At the DFT-r2SCAN level, GaPd₂Zr (space group Fm3̄m, #225) shows an average volume per atom of 16 Å³ per atom.

At the DFT (LDA) level, WN2 (space group R-3m) shows an average volume per atom of 10 Å³ per atom.

According to GFN1-xTB (tight binding), Pt7Al (space group Fm-3m) (at 6 GPa) has an average volume per atom of 16 Å³ per atom.

At the r2SCAN+rVV10 level, CdB2O3F2 (space group P31m) shows an average volume per atom of 9 Å³ per atom.